We ran r²SCAN+rVV10 on rubidium lanthanum copper sulfide (RbLa2CuS6) [Imm2] and found that its density is 4.10 g/cm³, its energy above competing phases is 35 meV/atom and its cohesive energy is 4.77 eV/atom. We ran r²SCAN+U on Cr2NiGeO6 [R3] and found that its largest atomic moment is 2.50 μB, its magnetisation is 0.48 T and its lead of parallel spins over the best other order is -22 meV per magnetic atom. When TaRu3 [Fm-3m] is calculated with r2SCAN, the formation energy is 0.0 eV per atom. We ran r2SCAN on spinel MnYb2Se4 (remark: the magnetic order is undecided) and found that its largest atomic moment is 4.25 μB, its magnetisation is 0.37 T, its size of the spin polarisation at Fermi level is 55 % and its lead of parallel spins over the best other order is 0.0 meV per magnetic atom. We ran r2SCAN on Mn3Ca2Si5N10 [P1] and found that its formation energy is -1.1 eV per atom. When Yb3Al2O5F2 [I4/mmm] is calculated with r2SCAN, the density is 8.43 g/cm³, the energy above competing phases is 93 meV/atom and the cohesive energy is 5.82 eV/atom. We ran r²SCAN+rVV10 on WOCl3 [P42/mnm] and found that its magnetic moment is 0.0 μB per atom. We ran r²SCAN+U on Mn3Fe2SiO8 [Imm2] and found that its density is 4.72 g/cm³.